- hexagonal Mg$_4$MnNi (No. 180): DFT-PBE magnetization M 0.62 μ_B/atom
- monoclinic CrZrCN (No. 8): DFT-PBE magnetization M 0.00 μ_B/atom